{"compound": "orthorhombic SeSi2", "space_group": "Cmcm, orthorhombic", "system": "P = 2 GPa", "method": "vdW-DF-C09", "DOS within ~0.2 eV of E_F [states/eV per atom]": 0.046}
{"compound": "orthorhombic Al5Nb3", "space_group": "Cmmm, orthorhombic", "method": "MS2", "DOS within ~0.2 eV of E_F [states/eV per atom]": 0.461}
{"compound": "TiIr2Al", "space_group": "I4/mmm", "method": "DFT (LDA)", "DOS within ~0.2 eV of E_F [states/eV per atom]": 0.246, "Fermi velocity averaged over the Fermi surface [10⁵ m/s]": 6.980, "G_VRH [GPa]": 133.2, "VRH-averaged elastic modulus E [GPa]": 343.0, "C11 [GPa]": 411.6, "C12 [GPa]": 209.7}
{"compound": "tetragonal Ag2CaZr2", "space_group": "I4/mmm, tetragonal", "method": "DFT-HSE06", "DOS within ~0.2 eV of E_F [states/eV per atom]": 0.958}